{"compound": "Rh2CuTe4", "space_group": "Fd-3m, cubic", "method": "r2SCAN", "elastic stiffness C11 [GPa]": 124, "elastic stiffness C12 [GPa]": 60.8, "elastic stiffness C44 [GPa]": 22.0}
{"compound": "ScLiCs2Br6", "space_group": "R-3m, rhombohedral", "method": "r2SCAN+rVV10", "main component V_zz of the EFG tensor at Sc [×10²¹ V/m²]": -0.127, "η of the EFG at Sc": 0.00, "magnitude of e²qQ/h at the Sc site [MHz]": 0.676, "highest Sc NQR frequency [MHz]": 0.145}
{"compound": "TaGeSi", "space_group": "P3212", "method": "r2SCAN", "calculated bandgap [eV]": 0.0, "experiment": "TaGeSi (phase not stated): band gap = 0 eV (metallic, no gap)"}
{"compound": "Cr2NiS4", "space_group": "C2/m, monoclinic", "method": "GW (G₀W₀@r2SCAN)", "calculated minimum vertical gap between the valence and conduction bands [eV]": 1.12, "renormalisation factor Z at the valence-band maximum": 0.71, "quasi-particle pole strength at the conduction band bottom": 0.67}
{"compound": "Cr2Mn3Te8", "space_group": "P-3m1, trigonal", "method": "r2SCAN+rVV10", "ħω_p [eV]": 2.33, "root mean square (RMS) electron velocity on the Fermi surface [×10⁵ m/s]": 3.66, "resistivity–mean free path product (ρλ) [×10⁻¹⁶ Ω m²]": 36.1, "smallest intraband plasma frequency [eV]": 1.94, "ħω_p (max) [eV]": 2.50, "ρλ product along the best axis [×10⁻¹⁶ Ω m²]": 31.2}
{"compound": "Sn4Ag3CuLa2", "space_group": "P-4m2, tetragonal", "method": "r2SCAN", "CIE L*": 78, "CIE a*": 1, "CIELAB yellow-blue coordinate b*": -1, "C* value in CIELAB color space": 1}
{"compound": "Mg2CuAu3", "space_group": "Cmmm", "method": "r2SCAN", "ε″ (interband, 0.5 eV)": 61, "ε″ (interband, 0.75 eV)": 30, "ε″ (interband, 1 eV)": 22, "ε″ (interband, 1.25 eV)": 20, "ε″ (interband, 1.5 eV)": 20, "ε″ (interband, 2 eV)": 13}
{"compound": "VInMgCl6", "space_group": "C2, monoclinic", "method": "r2SCAN+U+rVV10", "saturation magnetic polarisation J_s [T]": 0.099}